Crystal  Case  Method  Remark  Result
amorphous InGaZnO4 of low density (4.75 g/cm³)  O atom (neighbours Zn at 1.89 Å (which has 4 O), Zn at 1.92 Å (4 O), In at 2.03 Å (6 O)), defect-free, quenched sample 7, 1 eV broadening, energy scale calibrated to ZnO's measured peak  r²SCAN with half a core hole  not checked against measurements; a learned potential made the glass  σ<sub>peak</sub> (O K-edge absorption, 1st of 3 peaks) 0.98 Mb; O K-edge XANES peak height (absolute cross section, 2nd of 3 peaks) 0.87 Mb; O K-edge XANES intensity at the top of peak 3 of 3 (as a cross section) 0.47 Mb
amorphous 2:3:1 indium-gallium-zinc oxide  O atom (neighbours Ga at 1.85 Å (which has 4 O), Zn at 2.11 Å (5 O), In at 2.13 Å (6 O), In at 2.24 Å (6 O)), defect-free quenched configuration #3, spectral broadening 1 eV, measured ZnO peak used as the energy calibration standard  r²SCAN with a full core hole  not checked against measurements; a learned potential made the glass  σ<sub>peak</sub> (O K-edge absorption, 1st of 2 peaks) 1.11 Mb; O K-edge XANES peak height (absolute cross section, 2nd of 2 peaks) 0.81 Mb